Computed values

formula & case & theory & remark & energy of the heaped or upright form less the flat-lying form [eV] \\
\hline
In_4/H:Si(100)-(2×1), each dimer atom singly H-capped & unreacted with the surface & HSE06+D3(BJ)//r2SCAN+rVV10 & the same calculation in r2SCAN+rVV10 missed its lab check; rests on an intact structure that is metastable against reacting with the surface; the program warned about an electronic state; the flat form isn't level & 0.29 \\
Ir_5 on TiN(111) whose next N layer is fully replaced by NH & unreacted with the surface & GGA-PBEsol & the same calculation in r2SCAN+rVV10 missed its lab check; a lower flat form between the capping groups may have been missed; rests on an intact structure that is metastable against reacting with the surface; an idealized termination & -2.12 \\
Ni_3 on clean monoclinic HfO2(-111) & unreacted with the surface & rev-vdW-DF2 & the same calculation in r2SCAN+rVV10 missed its lab check; the heaped form may be barely stable, or a saddle & 0.12 \\
a 4-atom Ru cluster on α-cristobalite SiO2(101) with 4.9 single silanols per nm² & unreacted with the surface & r2SCAN+rVV10 & this method missed its lab check; rests on an intact structure that is metastable against reacting with the surface; the flat form isn't level & -0.31 \\
5-atom titanium nucleus on the clean distorted cubic TaN(100) surface & unreacted with the surface & r2SCAN+rVV10 & this method missed its lab check; a larger cell may hold a lower, longer shape; rests on an intact structure that is metastable against reacting with the surface; the slab's magnetism may be an artefact; a soft, vacancy-free slab, unlike the real crystal & 0.50 \\
In_4 on monolayer h-BN & unreacted with the surface & GGA-PBEsol & the same calculation in r2SCAN+rVV10 missed its lab check & 0.41 \\
Cu ad-cluster of 6 atoms on a freestanding MoS2 sheet one layer thick, lacking one in 16 of its top S atoms & unreacted with the surface & GGA-PBEsol & the same calculation in r2SCAN+rVV10 missed its lab check; the flat form isn't level & -1.20 \\
Ti4 cluster on Ru(0001) & unreacted with the surface & GGA-PBEsol & the same calculation in r2SCAN+rVV10 missed its lab check & 3.74 \\
5-atom Cu cluster on the bare α-Al2O3(0001) surface & unreacted with the surface & r2SCAN+rVV10 & this method missed its lab check; the flat form isn't level & 0.35 \\
6-atom Ni cluster on clean beta-phase Si3N4(0001) & unreacted with the surface & rev-vdW-DF2 & the same calculation in r2SCAN+rVV10 missed its lab check; the surface is metastable, as it has a lower form & 0.59 \\